Computed values

| Compound | Case | Method | Remark | Result |
|---|---|---|---|---|
| adsorbate-free Ru(0001) | surface Ru atom (bonded to H and 9 Ru, and to Si of the adsorbate; 0.1 Å above the adsorbate-free surface's top heavy atom; one of 2 alike) beside reacted SiH2(NHtBu)2 (split into C8H21N2Si (on Ru) and H (on Ru)), coverage 0.63 per nm² | RPBE ΔSCF on r2SCAN+rVV10 geometries | its lab check passed, but had no case like this; other products may be lower | ruthenium 3d5/2 electron binding energy below the Fermi level after calibration against a single experimental peak 279.62 eV; Ru 3d5/2 relative binding energy (substrate line set to zero) -0.37 eV |
| clean RuAl(110) | surface Ru atom (bonded to H, 6 Al and 4 Ru; level with the adsorbate-free surface's top heavy atom; one of 2 alike) beside reacted AsH3 (split into AsH (on Al and Ru) and 2 × H (on Ru)), coverage 1.00 per nm² | RPBE ΔSCF on r2SCAN+rVV10 geometries | its lab check passed, but had no case like this; its calibration, in a metal, may not carry over; other products may be lower | ruthenium 3d5/2 electron binding energy below the Fermi level after calibration against a single experimental peak 278.68 eV |